Mo2SSe3, two-dimensional crystal by GFN1-xTB (tight binding) → mean in-plane Young's modulus of the sheet 75.34 N/m
SnGe4Se5 (space group R3m, rhombohedral) by revPBE → volume 26 Å³/atom